Calculated properties

Compound; Space group; System; Method; Remark; Result
ZrRuAl; P-62m, no. 189; -; PET-OMat-S (machine-learned potential); -; "elastic modulus C44 71.67 GPa; VRH Poisson's ratio 0.346; polycrystalline longitudinal sound velocity 5.524 km/s; polycrystalline shear wave velocity 2.683 km/s; θ_D from the mean sound velocity 347.8 K"
Ti2W2CN3; Pmm2, no. 25; -; HSE06 hybrid DFT; -; D(E) averaged from about 0.2 eV below to about 0.2 eV above E_F 0.167 states/eV per atom
InB4N5; Imm2; at 1.5 GPa; DSH; -; computed E_g (direct) 4.146 eV
Mg4Sc4ZnNi; Cmmm, no. 65; -; r2SCAN meta-GGA; -; formation enthalpy -0.20 eV per atom
Cu2PbTe3; Imm2; -; PET-OMat-S (machine-learned potential); without LO-TO splitting; highest-frequency Γ mode without LO–TO splitting 174 cm⁻¹
BaFeRhP2; I-4m2, no. 119; -; HSE06 hybrid DFT; -; D(E) averaged from about 0.4 eV below to about 0.4 eV above E_F 0.291 states/eV per atom
Ti2Sn3S7Se3; P3m1, no. 156; uniaxial strain ε = -0.75% along [11-20]; rVV10; doubtful: the cells may differ in a second way, such as a distortion that only some of them made, so their differences needn't come from the stated change; "mean nearest-neighbour (NN) spacing 2.564 Å; shortest center-to-vertex distance in the S coordination polyhedron 2.432 Å"
ordered Rb0.8K0.2H; R-3m, no. 166; -3% (0001) biaxial strain; r2SCAN meta-GGA; -; "lowest optical phonon frequency at Γ (imaginary shown as negative) 34.75 cm⁻¹; one-third of the trace of the high-frequency dielectric tensor 2.669; direction-averaged n(0) 1.634; birefringence Δn (n_e − n_o) 0.005"
CsHgBiF6; P312, no. 149; -; HISS; doubtful; harmonic average of the effective mass of holes over crystal directions 4.904 mₑ
MgTa2S6; Imm2, no. 44; -; r2SCAN meta-GGA; -; "calculated density 4.917 g/cm³; mean nearest-neighbour (NN) spacing 2.373 Å; a-axis length 6.834 Å; length of lattice vector b 9.074 Å; length of lattice vector c 6.301 Å; average distance from the S site to its first coordination shell 2.468 Å"
Hf2PdSb3; P-4m2, no. 115; -; r2SCAN+SOC; -; average volume per atom 22.1 Å³ per atom
CsRbHg2Bi2; P4mm; -; DFT-LDA; -; formation enthalpy -0.46 eV per atom
Hg3S2Se; P63mc; -; PET-MAD-S 1.6 (machine-learned potential); -; average volume per atom 27.3 Å³ per atom
CdB2GeO6; R-3, no. 148; -; PET-OMAD-S (machine-learned potential); -; "elastic modulus C44 48.24 GPa; VRH Poisson's ratio 0.305; polycrystalline longitudinal sound velocity 6.912 km/s; polycrystalline shear wave velocity 3.661 km/s; θ_D from the mean sound velocity 571.1 K"
Na3AgCl3Br; Pm-3m; -; WC; -; average electron effective mass 0.33 mₑ
Nb6VZn; I4/mmm, no. 139; -; r2SCAN meta-GGA; doubtful; ρ(300 K) 70.7 micro-ohm cm
AcCuOTe; P4/nmm, no. 129; +2% (001) biaxial strain; DFT (PBEsol); doubtful; "one-third of the trace of the high-frequency dielectric tensor 8.736; direction-averaged n(0) 2.956"
GaBAs2; R3m, no. 160; -; DFT (PBEsol); without LO-TO splitting; highest-frequency Γ mode without LO–TO splitting 640 cm⁻¹
In3GaP4; R3m; -; r2SCAN meta-GGA; without LO-TO splitting; highest-frequency Γ mode without LO–TO splitting 364 cm⁻¹
TiPdTe4; P-3m1, no. 164; in the unit cell of PtPdTe4; rSCAN; -; magnetization M 0.07 μB per atom
Be2SrAs2; P-3m1, no. 164; -; r2SCAN meta-GGA; -; lowest optical phonon frequency at Γ (imaginary shown as negative) 83.66 cm⁻¹
LuCo2; I4_1/amd, no. 141; -; PBEsol+SOC; -; magnetization M 0.59 μB per atom
B3As2Sb; I-4m2, no. 119; -1% (001) biaxial strain; PBEsol+D3(BJ); -; computed E_g (direct) 0.959 eV
KYO2; P6_3/mmc, no. 194; -; DFT (PBEsol); -; average volume per atom 15.7 Å³ per atom
TiGaAl; P4/nmm, no. 129; in the unit cell of HfGaAl; DFT (PBEsol); -; ρ(300 K) 38.6 micro-ohm cm
Ti2Cr; Cmcm, no. 63; 8 GPa; DFT-LDA; -; average volume per atom 13.4 Å³ per atom
KCu2NbS4; Ama2; -; HSE06 hybrid DFT; -; average volume per atom 24.5 Å³ per atom
YRh2NiB; P4/mmm; +1% uniaxial strain along [100]; DFT (PBEsol); -; lowest optical phonon frequency at Γ (imaginary shown as negative) 86.82 cm⁻¹
NbCo2Zn; Fm-3m, no. 225; (001)-plane biaxial strain: +2.4%, cell clamped out of plane; DFT (PBEsol); -; magnetization M 0.25 μB per atom
LiAgS; Cmme; -; r2SCAN-L; -; average volume per atom 18.9 Å³ per atom
ordered Cd0.4Hg0.4Zn0.2Se; Cm, no. 8; +1.5% (001) biaxial strain; LC-ωPBE; -; "computed E_g (direct) 5.303 eV; strain energy E_s 2.776 meV/atom; half-trace of the in-plane stress tensor (compression negative) 1.116 GPa"
CsYTe2; R3m; -; DFT (PBEsol); without LO-TO splitting; highest-frequency Γ mode without LO–TO splitting 178 cm⁻¹